Simulation summary

| formula | symmetry | system | theory | remark | result |
|---|---|---|---|---|---|
| monoclinic Ga$_4$In$_2$Te$_3$S$_3$ | Cm | 2D sheet, 2 layers | rVV10 | - | electron effective mass 0.27 electron masses |
| tetragonal Pb$_3$GeTe$_{12}$ | I4/mmm | - | PET-MAD-S 1.6 (machine-learned potential) | - | bulk modulus 42 GPa |
| tetragonal AgAu$_2$Nb | P4/mmm | - | DFT-PBEsol | - | volume 17 Å³ per atom |
| orthorhombic Cu$_6$Ag | Immm | (010) facet, 5.2 Å film | vdW-DF-cx | - | density of states within about 0.2 eV of the Fermi level 0.337 states/eV per atom |
| orthorhombic HPN$_2$ | P2$_1$2$_1$2$_1$ | - | PET-OMat-S (machine-learned potential) | - | formation energy -0.5 eV per atom |
| rhombohedral ZnHgCd$_2$Te$_4$ | R3m | Ga incorporated on the Hg sublattice (Ga$_{\mathrm{Hg}}$), 1 in 4 | SCAN+rVV10 | doubtful: it includes the strain energy of another functional's geometry | substitution energy 0.4 eV |
| Si2GeSn | P1 | Mg substituting for Sn (next to 4 Si), 1 in 8 | HSEsol | doubtful | computed gap between filled and empty levels 0.455 eV |
| monoclinic LaCN$_2$F | P2$_1$/m | (110) facet, 9.4 Å film | HISS | - | computed smallest direct gap 5.040 eV |
| AuGaTe3 | P-1 | (001) surface, 12.5 Å film | DFT (LDA) | doubtful | work function 5.1 eV |
| monoclinic NiTaHfSi$_2$ | C2/m | (010) facet, 3.8 Å film | DFT-HSE06 | doubtful: it includes the strain energy of another functional's geometry | surface energy 2.5 J/m² |
| monoclinic SnTiS$_2$Se$_2$ | Cm | neutral Sn monovacancy (V$_{\mathrm{Sn}}$) (next to 4 S and 2 Se), 36-atom cell | r²SCAN-L | - | density of states within about 0.4 eV of the Fermi level 0.209 states/eV per atom |
| orthorhombic SnYMg$_{14}$ | Amm2 | neutral Mg monovacancy (V$_{\mathrm{Mg}}$) (site 4 of 7), 32-atom cell | optB88-vdW | - | density of states within about 0.4 eV of the Fermi level 0.460 states/eV per atom |